Zr2WTi2C5 in R3m, Hf substituting for Zr (site 1 of 2), 1 in 8 by DFT (PBEsol) -> density of states within about 0.4 eV of the Fermi level 0.262 states/eV per atom
CaRh6As4 (calcium rhodium arsenide) in P-6m2, hexagonal, neutral vacant As site (Va_{As}) (6-fold site), 33-atom supercell by r2SCAN meta-GGA -> density of states within about 0.4 eV of the Fermi level 0.457 states/eV per atom
Ni2AuIn2 intermetallic in P4/mbm, tetragonal, Pb substituting for In (Pb_{In}), 1/12 substitution by r2SCAN+rVV10 -> density of states within about 0.4 eV of the Fermi level 0.461 states/eV per atom
TaNb3Ru12 in Im-3m by HSE06 hybrid DFT -> density of states within about 0.4 eV of the Fermi level 0.846 states/eV per atom, shear modulus (Hill average) 146.4 GPa, Young's modulus (Hill average) 378.9 GPa, highest zone-centre vibration of the computed cell 211.8 cm⁻¹, energy of mixing from NbRu3 and TaRu3 in the Pm-3m structure -0.513 meV/atom, Poisson's ratio (Hill average) 0.294
Ta6PtSn in Pm-3, neutral Sn-on-Pt antisite, 32-atom cell by DFT-LDA -> density of states within about 0.4 eV of the Fermi level 1.035 states/eV per atom
Y5InAl2 intermetallic in Fmmm, orthorhombic, neutral Y antisite on the In site (Y_{In}), 32-atom supercell by r2SCAN meta-GGA -> density of states within about 0.4 eV of the Fermi level 1.076 states/eV per atom
TaNbFe2B2 (tantalum niobium iron boride) in Amm2, orthorhombic, Cu substituting for Fe (Cu_{Fe}) (next to 1 B, 4 Fe, 1 Nb and 4 Ta), 1/10 substitution by DFT (PBEsol) -> density of states within about 0.4 eV of the Fermi level 0.432 states/eV per atom, spin polarisation near the Fermi level -14.25 %, net spin moment of the cell 16.82 μB, largest spin moment on one atom 2.150 μB
Ta2WMoSe8 in P1, As substituting for Se (site 7 of 8), 1 in 16 by rVV10 -> density of states within about 0.4 eV of the Fermi level 0.576 states/eV per atom
Cr2GaC MAX phase, As substituting for Ga (As_{Ga}), 1/8 substitution by r2SCAN meta-GGA -> density of states within about 0.4 eV of the Fermi level 0.566 states/eV per atom, spin polarisation near the Fermi level 16.97 %, net spin moment of the cell 21.13 μB, largest spin moment on one atom 2.019 μB
Pt3Ni5 in C2/m by HSE06 hybrid DFT (remark: doubtful: the cells may be in different spin or electronic states, so their differences needn't come from the stated change) -> density of states within about 0.4 eV of the Fermi level 0.344 states/eV per atom, spin polarisation near the Fermi level -24.21 %, largest spin moment on one atom 1.179 μB
BaCuAs (barium copper arsenide) in P6_3/mmc, hexagonal, neutral vacant Cu site (Va_{Cu}), 24-atom supercell by rMS-RPBEl -> density of states within about 0.4 eV of the Fermi level 0.215 states/eV per atom
TaNb2WS8 (tantalum niobium tungsten sulfide) in R3m, rhombohedral, Cl substituting for S (Cl_{S}) (site 5 of 8), 1/24 substitution by rVV10 -> density of states within about 0.4 eV of the Fermi level 0.520 states/eV per atom
MgY2Ag intermetallic in Fm-3m, cubic, Au substituting for Ag (Au_{Ag}), 1/8 substitution by DFT (PBEsol) -> density of states within about 0.4 eV of the Fermi level 1.042 states/eV per atom
Zr5InPb3 intermetallic in P6_3/mcm, hexagonal, Ga substituting for In (Ga_{In}), 1/4 substitution by optPBE-vdW -> density of states within about 0.4 eV of the Fermi level 0.687 states/eV per atom
Mg5LaY2 intermetallic in I4/mmm, tetragonal by HISS -> density of states within about 0.4 eV of the Fermi level 0.550 states/eV per atom
LaPdGa2Al4 intermetallic in P4/mmm, tetragonal by r2SCAN meta-GGA (remark: doubtful) -> density of states within about 0.4 eV of the Fermi level 0.211 states/eV per atom
ZrSc17As6P9S3 in P1, triclinic by DFT (PBEsol) -> density of states within about 0.4 eV of the Fermi level 0.242 states/eV per atom
AgCuAl4 in P3m1, neutral Al-on-Cu antisite, 24-atom cell by HSE06 hybrid DFT -> density of states within about 0.4 eV of the Fermi level 0.246 states/eV per atom
ordered PtSe1.6Te0.4 in P-3m1, trigonal by r2SCAN+rVV10 -> density of states within about 0.4 eV of the Fermi level 0.282 states/eV per atom
Ta2CoIrGe2 (tantalum cobalt iridium germanide) in Cmm2, orthorhombic by optPBE-vdW (remark: doubtful: the average over energy may be far from the value at the Fermi level itself, and can even change the other way) -> density of states within about 0.4 eV of the Fermi level 0.510 states/eV per atom
Zr4N3 in P-1, O substituting for N (site 1 of 2), 1 in 12 by HSE06 hybrid DFT -> density of states within about 0.4 eV of the Fermi level 0.318 states/eV per atom
CaPt4Ag intermetallic in F-43m, cubic, neutral Ag antisite on the Pt site (Ag_{Pt}), 24-atom supercell by DFT (PBEsol) -> density of states within about 0.4 eV of the Fermi level 0.552 states/eV per atom
Ge6Si5C in Pm, monoclinic, neutral vacant Si site (Va_{Si}) (site 1 of 5), 72-atom supercell by r2SCAN+SOC (remark: doubtful: a label or description may not fit the structure that was computed) -> density of states within about 0.4 eV of the Fermi level 0.113 states/eV per atom
PuRh3 intermetallic in Pm-3m, cubic, Sn substituting for Rh (Sn_{Rh}), 1/24 substitution by DFT-LDA -> density of states within about 0.4 eV of the Fermi level 2.099 states/eV per atom, spin polarisation near the Fermi level 68.48 %, net spin moment of the cell 26.11 μB, largest spin moment on one atom 3.827 μB